According to DFT-LDA, a (010)-oriented film of TiRu₃Al₂ (≈13-Å-thick layer, film plane {110} in the underlying cubic frame, outermost Al exchanged for Ag) has a work function of 5.1 eV.
According to HISS, the (100) surface of Al3B2As5 (space group I-4m2) (5.6 Å film) (remark: doubtful) has a work function of 5.1 eV.
At the r²SCAN level, the (001) surface of HfPdSi (space group Pnma) (3.8 Å film) shows a work function of 3.6 eV.
At the HSE level, a ZrV₄Ru₅(110) slab (space group P4/mmm) (4.2 Å thick) shows a work function of 4.5 eV.
According to HSE12, a La₂In(001) slab (space group Pnma) (19.5 Å thick) has a work function of 3.3 eV.
At the TM level, an Au₃Sn₂(010) slab (space group Fdd2) (7.0 Å thick) shows a work function of 4.4 eV.
At the GGA-PBEsol level, the (110) surface of TiIrO4 (space group I41md) (9.3 Å film) shows a work function of 6.6 eV.
According to HSE, a Fe₇Ga₃(100) slab (space group C2/m) (12.7 Å thick) has a work function of 4.1 eV.
At the HSEsol level, a V₃Rh₂Pt(110) slab (space group P4/mmm) (3.8 Å thick) shows a work function of 4.7 eV.
At the PBEsol+SOC level, a EuGa₂Al₂(100) slab (space group I4/mmm) (4.2 Å thick) shows a work function of 4.1 eV.
At the HSE level, the (010) surface of HfNiP (space group Pnma) (7.3 Å film) shows a work function of 4.0 eV.
According to optB88-vdW, a Nb₇Mo(100) slab (space group I4/mmm) (11.5 Å thick) has a work function of 4.2 eV.
At the r²SCAN level, a Hf₄NiGe(100) slab (space group I422) (9.7 Å thick) shows a work function of 3.0 eV.
According to r²SCAN, the (10-11) surface of La2Pd6In (space group P-3m1) (11.6 Å film) has a work function of 2.8 eV.
At the r²SCAN level, Zn substituting for Ga in a sheet of GaBNP (1 in 8) (remark: doubtful) shows a work function of 5.6 eV.
According to DFT-LDA, a MoCo₂Al(110) slab (space group P4/mmm) (7.6 Å thick) has a work function of 4.9 eV.
At the r²SCAN level, an Y₄RuCu₂Zn(112̄0) slab (space group R3̄m) (9.7 Å thick) shows a work function of 3.2 eV.
According to r²SCAN, a Co₂PtPd(110) slab (space group P4/mmm) (9.3 Å thick) has a work function of 4.8 eV.
At the r2SCAN+D3(BJ)-ATM level, a Ti₃CuAl₂(001) slab (space group P2/m) (20.5 Å thick) shows a work function of 4.3 eV.
At the GGA-PBEsol level, an Ag₂SnSe₃(010) slab (space group Imm2) (18.9 Å thick) shows a work function of 5.0 eV.
According to r2SCAN+rVV10, a MnPt₂Zn₈(010) slab (space group Immm) (3.5 Å thick) (remark: not the ground state) has a work function of 4.3 eV.
According to HSEsol, an AuAgSb(110) slab (space group F4̄3m) (13.6 Å thick) has a work function of 4.9 eV.
At the WC level, a Mg₃WRh₄(100) slab (space group I4/mmm) (10.9 Å thick) shows a work function of 4.1 eV.
According to r²SCAN, the (11-20) surface of Nb4V2Mo3 (space group P-3m1) (4.5 Å film) has a work function of 4.5 eV.